crystal & system & functional & remark & desorption energy of the gaseous product [eV] \\
\hline
(2×1)-reconstructed Si(100) surface with each dimer atom capped by a single F & etch step (*Si)2(*SiF)SiF → the surface without it + SiF2(g) (SiF2 leaving, with its neighbour's F; doped with As; As in place of a subsurface Si, two bonds from the site), simulation box with 1.18 nm² in-plane area & r2SCAN+rVV10 & this method missed its lab check on desorption; for the first to leave a perfect terrace; for very heavy doping, and the dopant's effect is uncertain by about 0.1 eV & 0.52 \\
bare a-Al2O3 & etch step *OH + *OH → *O + H2O(g) (H2O forming from OH and a neighbouring OH; once the site has reacted with 2 HF), at a site with one O that starts bonded to H at 0.97, Al at 1.86 and Al at 1.87 Å, whose 0.97 Å bond breaks, 1.11 nm² cell & r2SCAN+rVV10 & not checked against measurements; includes a rearrangement after desorption; one patch of a glass that a learned potential made & 0.50 \\